| Crystal | Symmetry | Case | Functional | Remark | Result |
|---|---|---|---|---|---|
| β-silicon carbide | - | interstitial P atom, net charge +1 per defect, number density 1 x 10^20/cm^3, scattering by free charge carriers excluded | HSE06 (partly with r2SCAN force constants) + T-matrix and Boltzmann transport | the same calculation in r2SCAN missed its lab check on dopants that give free carriers; the defect's scattering is probably a little low; may not be converged in the phonon mesh; from a small supercell, whose images affect the defect strongly | lattice thermal conductivity at 300 K (with only the defect's force-constant change, as if it had no mass) 206 W/(m K) |
| reaction N2H4* → NH2NH* + H* on Ru(0001) precovered with 1.3 DMPD per nm² | - | 1.59 nm² cell, dmpd: 2,4-dimethylpentadienyl | harmonic transition-state theory on RPBE//rev-vdW-DF2 | - | log10 of the forward rate constant in s⁻¹ (200 °C) 6.5; log10 of the forward rate constant in s⁻¹ (300 °C) 7.8; log10 of the forward rate constant in s⁻¹ (400 °C) 8.6; log10 of the backward rate constant in s⁻¹ (300 °C, per site at unit coverages) 1.9 |
| amorphous GaZnO_x (Ga/Zn = 2/1) | - | Ga atom (bonded to 4 O; 2.52 Å from the defect) at an O vacancy (charge +2; the missing O was bonded to 2 Ga and 1 Zn; nearest metals Ga at 2.3 Å, Ga at 2.5 Å, Ga at 2.6 Å, Zn at 3.1 Å and Ga at 3.4 Å) | r²SCAN | not checked against measurements; a learned potential made the glass; without the cell's charged background, about 0.2 eV higher per unit of positive charge; with the core hole its sign may differ | initial-state Ga 1s binding-energy shift (relative to its element's mean in the defect-free film) 0.28 eV; initial-state Ga 1s binding-energy shift (relative to the same atom without the defect) 0.12 eV |
| amorphous In-Ga-Zn oxide (In:Ga:Zn = 2:3:1) | - | O atom (bonded to 1 Ga and 2 Zn; to 1 Ga and 3 Zn without the defect; 3.55 Å from the defect) at interstitial H (charge -1; as a hydroxyl; nearest metals In at 2.3 Å, Ga at 2.5 Å, Ga at 2.6 Å, Ga at 2.7 Å and Zn at 3.0 Å) | HSE06 on r2SCAN geometries | such values missed their lab check; a learned potential made the glass; metals trap two of the electrons, and in HSE06 such forms are almost never as stable as charge +1; includes a lasting rearrangement of the glass | quadrupole coupling C_Q of ¹⁷O 4.55 MHz |
| Si/Ti-terminated Ti5Si3(0001) with one Ti atom 0.2 Å below the surface replaced by Ag | - | - | rev-vdW-DF2 | this method missed its lab check on pure metals; reference state: not fully relaxed | segregation energy (from the like site 5.1 Å deep, negative if this site is favored) -1.28 eV |
| amorphous InZnO_x (In/Zn = 5/1) | - | O atom (bonded to 3 In and 1 Zn; 2.87 Å from the defect) at interstitial H (charge -1; as H on metal; nearest metals In at 1.9 Å, In at 2.0 Å, In at 2.8 Å, Zn at 3.0 Å and In at 3.2 Å) | HSE06 on r2SCAN geometries | such values missed their lab check; a learned potential made the glass; usually not the lowest form at this charge; includes a lasting rearrangement of the glass | quadrupole coupling C_Q of ¹⁷O -1.39 MHz |
| bixbyite indium oxide | - | N–Ti defect pair (N_O–Ti_In), charge +1, spin 1/2, on the In site with 6 O at a mean 2.19 Å, about C1 symmetry, nucleus: N with 1 Ti at 2.02 Å and 3 In at 2.21 to 2.50 Å, part of the defect and with the most spin | HSE06 | this charge is never the stable one | net p spin on the atom (in its PAW sphere) 0.526 electrons |
| an N dangling bond (backed by three Ga) with added F near the interface of SiO2 on the polar faces of GaN | - | 1.1 Å into the GaN from interface 2, the N face, (000-1), of GaN against SiO2 | HSE06 | one site in one model; the site was built around H, so may be tight; a lower structure may be missing; not checked against measurements | passivation reaction energy (negative if exothermic) exchanging atoms with F2 molecules (Fermi level at mid-gap of GaN) -1.18 eV; passivation reaction energy (negative if exothermic) from HF, releasing 1/2 H2 (Fermi level at mid-gap of GaN) 1.73 eV |
| clean m-ZrO2(-111) | - | recoil ejection of Zr from the surface, kick along the outward normal to the Zr atom, which has 6 Zr-O bonds to the surface and lies 0.90 Å below the highest atom, 1.33 nm² cell at 0 K, one trajectory after a recoil of 18.23 eV, the departing fragment being the kicked atoms with any ligands that hung on them, less any that have broken away | r2SCAN molecular dynamics | - | rise of the departing fragment (at 104.51 fs) 3.51 Å; rise of the departing fragment (at 140.74 fs) 4.02 Å; rise of the departing fragment (at 179.33 fs) 4.51 Å; rise of the departing fragment (at 222.34 fs) 5.04 Å |
| AlAs (F-43m) with Se on 1.56% of the As sites (3.4×10²⁰ cm⁻³) | - | periodic array of neutral dopants, at the undoped r2SCAN lattice, no spin-orbit coupling | HSE06 on r2SCAN geometries | not checked against measurements | shift on doping of the lowest level into which the conduction band edge splits -0.100 eV; spectral weight of the lowest level into which the conduction band edge splits 32 %; shift on doping of the second-lowest level into which the conduction band edge splits -0.016 eV; spectral weight of the second-lowest level into which the conduction band edge splits 67 % |
| unpassivated germanium (100) in the p(2×2) tilted-dimer structure | - | C atom (bonded to O and 2 C, and to Ge of the surface) of intact adsorbed hexafluoroacetylacetone (enol), areal coverage of 0.78 per square nanometer | r2SCAN ΔSCF on r2SCAN+rVV10 geometries | its lab check passed, but had no case like this | core-level C 1s binding energy (from the vacuum level of the adsorbate-free surface, calibrated to one measured line) 290.85 eV |
| HZO | Cmmm | interstitial Ag atom | HSE06 | this charge state isn't settled | distance from the Ag atom to its nearest neighbour, O (charge -4) 2.20 Å |
| ZrO2:Ti (Pca2₁, Ti on 12.5% of cation sites) | - | (001) film, -2% biaxial strain, Zr28Ti4O64 SQS cell, homogeneous polarization switching via Pbcm with O crossing the cation planes | r2SCAN+rVV10 | - | mean travel of the anions relative to the cations 0.668 Å; effective charge of an anion over its travel -1.96 e |
| rutile tin dioxide | P42/mnm | N–N defect pair (N_O–N_O), charge +1, spin 1/2, about C1 symmetry, nucleus: N with 1 N at 1.42 Å and 3 Sn at 2.14 to 2.23 Å, part of the defect, 1.42 Å from the atom with the most spin | DD-PBE0 on HSE06 geometries | this charge is never the stable one | isotropic ¹⁴N hyperfine coupling a 1.22 MHz; axial ¹⁴N hyperfine coupling b (A∥ = a + 2b) 9.68 MHz; net spin on the atom (in its Voronoi cell) 0.179 electrons |
| beta-gallium oxide | - | Ca–Ti defect pair (Ca_Ga–Ti_Ga), most stable geometry for each charge state | DD-r2SCAN | not checked against measurements | transition level above valence band (+1/0) 1.25 eV; pressure coefficient of the transition level's height above the valence band (+1/0) -6 meV/GPa; pressure coefficient of the transition level's depth below the conduction band (+1/0) 51 meV/GPa |
| Ir(acac)(CO)2* → Ir(CO)2* + acac* (acac = acetylacetonate) on Ir(211) with a preadsorbed CH3 layer of 6.6 per nm² | - | 1.82 nm² cell, acac: acetylacetonate | harmonic transition-state theory on r2SCAN+rVV10//rev-vdW-DF2 | the same calculation in rev-vdW-DF2 missed its lab check on clean surfaces' barriers; may be too fast, as any rise to the separated fragments isn't counted | log10 of the forward rate constant in s⁻¹ (200 °C) 10.1; log10 of the forward rate constant in s⁻¹ (300 °C) 10.7; log10 of the forward rate constant in s⁻¹ (400 °C) 11.1; log10 of the reaction probability per collision from the gas (300 °C, if the layer doesn't block it) 0.0 |